Computed values

PBEsol on r2SCAN geometries gives interstitial Zn in amorphous SrTiO$_{3}$ (net charge +2, Fermi energy at midgap, cell average over ground-state sites) (remark: not checked against measurements; a learned potential made the glass) a solution energy relative to bulk Zn of -0.70 eV and a solution energy relative to a free Zn atom of -2.28 eV.
LAK on r2SCAN geometries predicts that a Ga atom (bonded to 4 O; 3.21 Å from the defect) at an O vacancy with one H 2.2 Å away (charge -1; as H on metal; the missing O was bonded to 3 Ga; the metals nearest to the vacant site are Ga at 1.6 Å, Ga at 1.6 Å, Ga at 2.5 Å, Ga at 3.2 Å and Ga at 3.3 Å) in a-InGaZnO (In:Ga:Zn = 1:3:2) (remark: such values missed their lab check; a learned potential made the glass; metals trap two of the electrons, and in HSE06 such forms are almost never as stable as charge +1) has a ⁷¹Ga quadrupolar coupling constant C_Q of -21.4 MHz.
collision-limit rate theory on CCSD(T)//ωB97X-D3(BJ) gives gas-phase ZnCl$_{2}$ + (CH$_{3}$)$_{3}$CNH$_{2}$ ⟶ Zn((CH$_{3}$)$_{3}$CNH)Cl + HCl (remark: the same calculation in ωB97M-V missed its lab check on rates; no saddle was found, and the real rate may be far lower) a log10 of an upper limit on the rate constant (cm³ molecule⁻¹ s⁻¹) at 100 °C in the high-pressure limit of -22.2, a log10 of an upper limit on the rate constant (cm³ molecule⁻¹ s⁻¹) at 200 °C in the high-pressure limit of -19.4, a log10 of an upper limit on the rate constant (cm³ molecule⁻¹ s⁻¹) at 300 °C in the high-pressure limit of -17.6 and a log10 of an upper limit on the rate constant (cm³ molecule⁻¹ s⁻¹) at 400 °C in the high-pressure limit of -16.3.
r2SCAN+rVV10 gives one NO molecule in amorphous carbon-doped silicon oxide (SiCOH) with a methyl/Si molar ratio of unity (represented by Si$_{22}$C$_{22}$O$_{33}$H$_{66}$) (in the limiting constriction of one cell, whose centre lies 2.22 Å from the nearest atom of the undistorted network, shortest contact 2.39 Å for O···H) (remark: not checked against measurements; the glass is a bond-switching model; the search can miss sites where the gas takes an electron or reacts; the gas only turns or shifts at the saddle; the barrier is only a lower bound for its path; a lower path may be missing) an activation energy for permeation, from the gas phase to the top of the easiest path through the glass of 0.08 eV, a diffusion barrier (highest point on the lowest-barrier path through the glass, relative to the lowest-energy site) of 0.36 eV and a change in the permeation barrier due to zero-point motion of 0.03 eV.
DFT (PBEsol) predicts that Sn at the Σ19 (116)[1-10] symmetric tilt grain boundary in bcc Mo (1.63 solute atoms per nm²) (remark: the same calculation in r2SCAN missed its lab check) has a segregation energy at the most stable site, relative to the most stable site in bulk Mo (negative = bound) of -1.18 eV.
transition-state theory with Eckart tunneling on ωB97M-V//ωB97X-D3(BJ) gives the gas-phase silylation Co(acac)2 + Si2H6 → Co(SiH3)(acac) + SiH3OC(CH3)(CHC(CH3)(O)) (acac: acetylacetonate) (remark: not checked against measurements) a log10 of the bimolecular rate constant in cm³/(molecule·s) at 100 °C (high-pressure limit) of -30.6, a log10 of the bimolecular rate constant in cm³/(molecule·s) at 200 °C (high-pressure limit) of -27.3, a log10 of the bimolecular rate constant in cm³/(molecule·s) at 300 °C (high-pressure limit) of -25.1 and a log10 of the bimolecular rate constant in cm³/(molecule·s) at 400 °C (high-pressure limit) of -23.5.
hybrid DFT (HSE06) gives the silver interstitial in 2H-MoTe$_{2}$ [P6$_{3}$/mmc] (remark: a lower state may be missing; a further charge may be stable; this method missed its lab check) a maximum stable charge state of 1 e and a lowest stable net charge of 0.00 e.
r2SCAN ΔSCF on r2SCAN+rVV10 geometries gives a C atom (bonded to H and 2 C, and to 2 Co of the surface; one of 2 alike) of intact adsorbed thiophene on clean Co(0001) (adsorbate coverage of 1.19 per nm²) (remark: not checked against measurements; at best metastable, as a reacted form is lower) a core-level C 1s binding-energy shift (relative to C bonded to H and 2 C in gaseous thiophene, after adding the adsorbate-free surface's work function) of -0.83 eV, an initial-state part of the C 1s shift (relative to C bonded to H and 2 C in gaseous thiophene, after adding the adsorbate-free surface's work function) of 2.26 eV and a final-state (screening) part of the C 1s shift (relative to C bonded to H and 2 C in gaseous thiophene, after adding the adsorbate-free surface's work function) of -3.09 eV.
PBE0-D3(BJ)/SMD//B3LYP-D4 predicts that H$_{2}$PO$_{4}$⁻-induced splitting of In(OH)$_{2}$(H$_{2}$O)-OIn(OH)$_{2}$(H$_{2}$O) (In$_{2}$O$_{3}$ model cluster) at its In–O bond under aqueous conditions (3 additional explicit water molecules, 1 M etchant, pathway in which the metal first binds the incoming group) (remark: this method missed its lab check; includes the metal's uptake of water; the metal may hold too few waters; forms with a further bridge, which can be much lower, were left out) has a ΔG$_{RC}$ relative to isolated reactants (T = 25 °C) of -59.1 kJ/mol, a Gibbs free energy difference ΔG at 25 °C of transition state 1 (In-O formation accompanied by H transfer) with respect to the sum of the isolated reactants of -40.6 kJ/mol, an intermediate free energy referenced to the free reactants (bond not yet broken, entering group other than water bonded to the metal, 25 °C) of -88.2 kJ/mol and a G(TS2) − G(separated reactants) for the In–O bond-breaking step at 25 °C of -49.1 kJ/mol.
DFT (PBEsol) predicts that randomly placed W atoms on Ir sites in IrAl [Pm-3m] (2.8 per 100 lattice sites, or 6% of the Ir sites) has a typical W–W nearest-neighbor distance of 4.40 Å, a typical separation of W from its nearest Ir neighbour of 3.02 Å, a typical separation of W from its nearest Al neighbour of 2.58 Å, a typical Ir–Ir nearest-neighbor distance of 2.97 Å, a typical separation of Ir from its nearest Al neighbour of 2.58 Å and a typical Al–Al nearest-neighbor distance of 2.98 Å.
r2SCAN+rVV10 predicts that the ligand transfer F* + TiCl4 → Cl* + TiFCl3, which hands Cl to a top Mg atom (originally bonded to 5 F) on (110) MgF$_{2}$ surface (surface area of 1.58 nm² per cell) (remark: the ligand ends on another atom) has a zero-point correction to ΔE$_{r}$, non-interacting reactants to non-interacting products of 0.00 eV.
RPBE gives the Σ3 (55-1)/(117)[1-10] asymmetric tilt grain boundary in fcc Cu (boundary-normal tension at 0 K under lateral constraint, 53-site bicrystal cell (narrowest 2.5 Å across), GB-to-GB distance 13 Å) (remark: not checked against measurements) a change in the ideal tensile strength from the weaker perfect grain's (that being pulled the same way in its smallest cell) of -28.9 %.